{"formula": "bare RuAl(110)", "case": "Cr atom (in C5CrO5; bonded to 5 C and O, and to 2 Al of the surface) of reacted Cr(CO)6 (split into C5CrO5 (on Al and Ru) and CO (on Al and Ru)), coverage 1.00 per nm²", "xc": "r2SCAN on r2SCAN+rVV10 geometries", "remark": "other products may be lower", "Bader atomic charge q(Cr) in the electronic ground state [e]": 1.04, "net Bader charge of the core-ionized chromium atom, core-hole charge included [e]": 0.79, "adsorbate Bader electron gain in the core-hole state (overstates charge transfer)": 0.95}
{"formula": "a free-standing (100) film of 6 cation layers cut from antipolar orthorhombic (Pbca) ZrO2", "case": "indexed on a 10.1 × 5.3 × 5.1 Å cell, with 1 NH3 taken up on each face per 27 Å² cell", "xc": "one-shot HSE06 on r2SCAN+rVV10 orbitals and geometries", "remark": "not checked against measurements; sensitive to the arrangement of H", "IE shift vs. bare film (from bulk Ev, avg. of both faces) [eV]": -2.00}
{"formula": "H:Si0.5Ge0.5(100)-(2×1) with both atoms of every dimer singly H-terminated", "case": "C atom (in C9H24HfN3; bonded to 2 H, N and C; one of 3 alike) of the adsorbed product of the step Si-H* + Hf(NEtMe)4 → Si-Hf(NEtMe)3* + HNEtMe, coverage 0.82 per nm²", "xc": "HSE06 ΔSCF on r2SCAN+rVV10 geometries", "remark": "its lab check passed, but had no case like this; one random arrangement of the alloy; the product may have lower forms", "C 1s core ionization energy (relative to the vacuum level of the surface with no adsorbate, calibrated using one experimental peak) [eV]": 290.85}
{"formula": "amorphous InGaZnO4 (cooled at 3 K/ps)", "case": "Zn atom (neighbours O at 1.90, 1.93 and 1.96 Å; H at 1.73 Å; nearest metal In at 3.04 Å; 1.73 Å from the defect) at interstitial H (charge -1; as H on metal; nearest metals Zn at 1.7 Å, In at 1.8 Å, In at 2.8 Å, Ga at 3.3 Å and Zn at 3.5 Å)", "xc": "r2SCAN ΔSCF", "remark": "not checked against measurements; a learned potential made the glass; usually not the lowest form at this charge; without the cell's charged background, about 0.2 eV higher per unit of positive charge", "Zn 2p core-level shift (CLS) from the mean Zn binding energy in the pristine film [eV]": -0.07}
{"formula": "amorphous indium zinc oxide with an atomic In:Zn ratio of 1:2", "case": "Zn atom (bonded to 5 O at 1.95 to 2.30 Å), defect-free, quenched sample 2", "xc": "LAK on r2SCAN geometries", "remark": "such values missed their lab check; a learned potential made the glass", "⁶⁷Zn C_Q [MHz]": 16.1}
{"formula": "SiO2 on the (110) surface of Si0.75Ge0.25 constrained in plane to the silicon lattice", "case": "Si vacancy (charge 0; 4.5 Å into the Si0.75Ge0.25 from the interface; nearest its centre are Ge at 2.0 Å, Si at 2.0 Å and Si at 2.4 Å) in a stack", "xc": "PBEsol on HSE06 geometries", "remark": "atoms' shifts narrowly missed their lab check; one small model of the interface", "initial-state Ge 2p binding energy shift due to the defect, for a single atom 2.0 Å from the defect centre [eV]": 0.15, "initial-state Si 2p binding energy shift due to the defect, for a single atom 2.0 Å from the defect centre [eV]": 0.51, "initial-state Si 2p binding energy shift due to the defect, for a single atom 2.4 Å from the defect centre [eV]": 0.17, "initial-state Si 2p binding energy shift due to the defect, for a single atom 2.7 Å from the defect centre [eV]": -0.03, "initial-state Ge 2p binding energy shift due to the defect, for a single atom 3.4 Å from the defect centre [eV]": 0.14, "initial-state Si 2p binding energy shift due to the defect, for a single atom 3.6 Å from the defect centre [eV]": 0.30}
{"formula": "gas-phase dissociative ionization e⁻ + HfF(NMe2) → Hf(NMe2) + F⁺ + 2 e⁻", "xc": "PBE0-D3(BJ)//ωB97X-D3(BJ)", "remark": "not checked against measurements", "minimum energy thermochemically required for the reaction at 0 K [eV]": 24.12}
{"formula": "Ir", "sg": "Fm-3m", "case": "Cu migration by the vacancy mechanism, on Ir's site, paired with a vacancy of Ir", "xc": "optB86b-vdW on r2SCAN geometries", "remark": "the same calculation in r2SCAN missed its lab check on differences between solutes", "activation energy of diffusion with equilibrium vacancies [eV]": 4.04, "Q at fixed vacancy concentration [eV]": 2.29}
{"formula": "Si(100)-(2×1), with one H on each dimer atom, then modified (H replaced by Br: 6.8 per nm²)", "case": "recoil ejection of Br from the surface, kick along the outward normal to the Br atom, which has 1 Br-Si bond to the surface and is outermost, 1.18 nm² cell at 0 K", "xc": "r2SCAN molecular dynamics", "remark": "this method missed its lab check on differences between elements' cohesive energies", "threshold recoil energy Eth [eV]": 4.76, "ratio of threshold recoil energy to frozen-atom removal energy": 1.35}
{"formula": "α-Al2O3(0001) following HF adsorption on the bare surface to θ = 15.3 nm⁻²", "case": "1.37 nm² cell", "xc": "r2SCAN+rVV10", "remark": "a rebuilt layer, which a real surface needn't reach; from a provisional projection", "pre-modification ⟨ICOHP(Al–O)⟩ over unbroken backbonds of outward-displaced surface Al coordinated by 3 added F [eV]": -5.75, "ICOHP on the modified surface averaged over the intact backbonds to O neighbors of a raised surface Al bearing 3 added F [eV]": -5.30}
{"formula": "CoSi2", "sg": "Fm-3m", "case": "free-standing 0.31 nm thick (111) film, 3 atomic layers, both faces Si-terminated and cut 0.77 Å above the next Co layer", "xc": "PBEsol on rescaled r2SCAN geometries", "remark": "this method missed its lab check on elements' work functions", "WF [eV]": 4.91}
{"formula": "gas-phase conversion of Rh(CH2CHCH2)(CO)2 to Rh(SiH3)(CO)2 via silylation by Si2H6 with release of SiH3CH2CHCH2", "xc": "transition-state theory with Eckart tunneling on r2SCAN-D4//ωB97X-D3(BJ)", "remark": "not checked against measurements", "log₁₀ of the rate coefficient in cm³ molecule⁻¹ s⁻¹ at 100 °C in the high-pressure limit": -19.2, "log₁₀ of the rate coefficient in cm³ molecule⁻¹ s⁻¹ at 200 °C in the high-pressure limit": -18.3, "log₁₀ of the rate coefficient in cm³ molecule⁻¹ s⁻¹ at 300 °C in the high-pressure limit": -17.7, "log₁₀ of the rate coefficient in cm³ molecule⁻¹ s⁻¹ at 400 °C in the high-pressure limit": -17.3}